{"compound": "amorphous WO3 with 4.1 OH per nm² (a model of tungsten's native oxide) versus methylated amorphous SiO2 (a model of SiOCH), with 2.8 Si-CH3 and 1.4 OH per nm²", "system": "initial uptake of tricarbonyl(2,3-dimethylbutadiene)ruthenium with no inhibitor, precursor at 10 Pa", "method": "transition-state theory on optB88-vdW//r2SCAN+rVV10 (no better than guessing on published processes)", "remark": "r2SCAN+rVV10 missed its lab check on sticking probabilities; first steps on ideal surfaces, not a film's selectivity; one patch of a glass that a learned potential made; the limits are for a further step that takes 1 s or no time; the slab may have a lower form; this approach missed its lab check on selectivity; uptake on SiOCH may be too low; uptake on oxidised W may be too low", "lower-bound estimate of the decadic logarithm of the uptake-rate ratio of oxidised W to SiOCH at 150 °C": 1.9, "lower-bound estimate of the decadic logarithm of the uptake-rate ratio of oxidised W to SiOCH at 250 °C": -1.0, "lower-bound estimate of the decadic logarithm of the uptake-rate ratio of oxidised W to SiOCH at 350 °C": -0.7, "log10(rox-W/r_SiOCH) upper bound (150 °C)": 6.7, "log10(rox-W/r_SiOCH) upper bound (250 °C)": 7.4, "log10(rox-W/r_SiOCH) upper bound (350 °C)": 7.4}